cubic Ni₂Lu₂O₇ (Fd3̄m, no. 227) was studied in PBEsol (remark: doubtful: two programs disagree under PBEsol), where its isotropic Poisson ratio (VRH) equals 0.274 and its longitudinal wave speed cL in a polycrystal equals 6.561 km/s.

Within r2SCAN, Zr3Rh (Pm-3n) (on the lattice of Nb3Rh) is found to have an isotropic Poisson ratio (VRH) of 0.440, a longitudinal wave speed cL in a polycrystal of 5.376 km/s, a speed of sound (shear waves, polycrystal) of 1.763 km/s and a Debye temperature derived from elastic moduli of 232.2 K. In experiments on unstrained Zr3Rh (amorphous), the Debye temperature is 191 K (calorimetric, liquid quenched).

cubic SnRhHfLi (F4̄3m, no. 216) was studied in PBEsol, where its isotropic Poisson ratio (VRH) equals 0.276, its longitudinal wave speed cL in a polycrystal equals 4.814 km/s, its speed of sound (shear waves, polycrystal) equals 2.678 km/s and its Debye temperature derived from elastic moduli equals 351.3 K.

rhombohedral CuYF₆ (R3̄, no. 148) was studied in r2SCAN (remark: doubtful: two programs disagree under PBEsol), where its isotropic Poisson ratio (VRH) equals 0.130.

Ba4Pd (Pm-3m) (on the lattice of Ba4Ni) was studied in r2SCAN, where its isotropic Poisson ratio (VRH) equals 0.280, its longitudinal wave speed cL in a polycrystal equals 2.605 km/s, its speed of sound (shear waves, polycrystal) equals 1.440 km/s and its Debye temperature derived from elastic moduli equals 129.0 K.

Within r2SCAN, cubic NbRb₂Cl₆ (Fm3̄m, no. 225) is found to have an isotropic Poisson ratio (VRH) of 0.279, a longitudinal wave speed cL in a polycrystal of 2.896 km/s, a speed of sound (shear waves, polycrystal) of 1.604 km/s and a Debye temperature derived from elastic moduli of 174.9 K.

cubic SnBa₆O₈ (Fm3̄m, no. 225) (on the lattice of Sr6SnO8) was studied in r2SCAN, where its isotropic Poisson ratio (VRH) equals 0.372, its longitudinal wave speed cL in a polycrystal equals 5.759 km/s, its speed of sound (shear waves, polycrystal) equals 2.598 km/s and its Debye temperature derived from elastic moduli equals 336.3 K.

vacancy-ordered double perovskite rubidium hexachlorostannate (Fm3̄m, no. 225) (on the lattice of Cs2SnCl6) was studied in r2SCAN, where its isotropic Poisson ratio (VRH) equals 0.219, its longitudinal wave speed cL in a polycrystal equals 2.158 km/s, its speed of sound (shear waves, polycrystal) equals 1.295 km/s and its Debye temperature derived from elastic moduli equals 134.7 K.

cubic BaKAs (F4̄3m, no. 216) was studied in r2SCAN, where its isotropic Poisson ratio (VRH) equals 0.292, its longitudinal wave speed cL in a polycrystal equals 3.356 km/s, its speed of sound (shear waves, polycrystal) equals 1.820 km/s and its Debye temperature derived from elastic moduli equals 177.4 K.

NaBa2O6I (Fm-3m) was studied in WC, where its isotropic Poisson ratio (VRH) equals 0.248, its longitudinal wave speed cL in a polycrystal equals 5.082 km/s, its speed of sound (shear waves, polycrystal) equals 2.941 km/s and its Debye temperature derived from elastic moduli equals 396.7 K.

cubic Zn₃PdBa (Pm3̄m, no. 221) was studied in PBEsol, where its isotropic Poisson ratio (VRH) equals 0.329, its longitudinal wave speed cL in a polycrystal equals 3.838 km/s, its speed of sound (shear waves, polycrystal) equals 1.938 km/s and its Debye temperature derived from elastic moduli equals 227.8 K.

cubic AlBaO₃ (Pm3̄m, no. 221) was studied in r2SCAN, where its isotropic Poisson ratio (VRH) equals 0.315, its longitudinal wave speed cL in a polycrystal equals 6.402 km/s, its speed of sound (shear waves, polycrystal) equals 3.325 km/s and its Debye temperature derived from elastic moduli equals 484.7 K.

Within PBEsol, Ba4Co (Pm-3m) is found to have an isotropic Poisson ratio (VRH) of 0.234, a longitudinal wave speed cL in a polycrystal of 2.384 km/s, a speed of sound (shear waves, polycrystal) of 1.404 km/s and a Debye temperature derived from elastic moduli of 132.4 K.

Within PBEsol, cubic GaKCs₂F₆ (Fm3̄m, no. 225) is found to have an isotropic Poisson ratio (VRH) of 0.291, a longitudinal wave speed cL in a polycrystal of 3.753 km/s, a speed of sound (shear waves, polycrystal) of 2.039 km/s and a Debye temperature derived from elastic moduli of 258.9 K.

V2MoFe (Fm-3m) was studied in BLYP, where its isotropic Poisson ratio (VRH) equals 0.310, its longitudinal wave speed cL in a polycrystal equals 6.489 km/s, its speed of sound (shear waves, polycrystal) equals 3.405 km/s and its Debye temperature derived from elastic moduli equals 475.2 K.

cubic CoLiNa₂H₆ (Fm3̄m, no. 225) was studied in PBEsol, where its isotropic Poisson ratio (VRH) equals 0.174, its longitudinal wave speed cL in a polycrystal equals 6.333 km/s, its speed of sound (shear waves, polycrystal) equals 3.979 km/s and its Debye temperature derived from elastic moduli equals 639.6 K.

SnSTe (F-43m) was studied in PBEsol, where its isotropic Poisson ratio (VRH) equals 0.398, its longitudinal wave speed cL in a polycrystal equals 2.866 km/s, its speed of sound (shear waves, polycrystal) equals 1.180 km/s and its Debye temperature derived from elastic moduli equals 131.0 K.

zinc-blende copper(I) chloride was studied in r2SCAN, where its isotropic Poisson ratio (VRH) equals 0.419, its longitudinal wave speed cL in a polycrystal equals 4.047 km/s, its speed of sound (shear waves, polycrystal) equals 1.508 km/s and its Debye temperature derived from elastic moduli equals 190.2 K. Experiment gives it a Poisson's ratio of 0.396 (zincblende, Hill average from single-crystal stiffnesses, ultrasonic pulse), a longitudinal speed of sound of 3.512 km/s (zincblende, Hill average from single-crystal stiffnesses, ultrasonic pulse), a transverse speed of sound of 1.456 km/s (zincblende, Hill average from single-crystal stiffnesses, ultrasonic pulse) and a Debye temperature of 240 K (sphalerite, 300 K).

Within HSE06, cubic Cu₄CoNb (F4̄3m, no. 216) is found to have an isotropic Poisson ratio (VRH) of 0.366, a longitudinal wave speed cL in a polycrystal of 5.242 km/s, a speed of sound (shear waves, polycrystal) of 2.412 km/s and a Debye temperature derived from elastic moduli of 349.5 K.

cubic IrKCs₂O₆ (Fm3̄m, no. 225) was studied in LDA, where its isotropic Poisson ratio (VRH) equals 0.294, its longitudinal wave speed cL in a polycrystal equals 3.967 km/s, its speed of sound (shear waves, polycrystal) equals 2.143 km/s and its Debye temperature derived from elastic moduli equals 279.3 K.

Within r2SCAN, cubic IrTi₃N (Pm3̄m, no. 221) is found to have an isotropic Poisson ratio (VRH) of 0.308, a longitudinal wave speed cL in a polycrystal of 6.453 km/s, a speed of sound (shear waves, polycrystal) of 3.397 km/s and a Debye temperature derived from elastic moduli of 474.9 K.

Within r2SCAN, cubic Pt₄YBa (F4̄3m, no. 216) is found to have an isotropic Poisson ratio (VRH) of 0.350, a longitudinal wave speed cL in a polycrystal of 3.854 km/s, a speed of sound (shear waves, polycrystal) of 1.852 km/s and a Debye temperature derived from elastic moduli of 228.7 K.

Within r2SCAN, tetragonal MoZr₂Ge₂ (P4/mbm, no. 127) is found to have an isotropic Poisson ratio (VRH) of 0.308.

orthorhombic CuAgIrCo (Pmm2, no. 25) was studied in PBEsol, where its isotropic Poisson ratio (VRH) equals 0.363, its longitudinal wave speed cL in a polycrystal equals 4.633 km/s, its speed of sound (shear waves, polycrystal) equals 2.149 km/s and its Debye temperature derived from elastic moduli equals 304.0 K.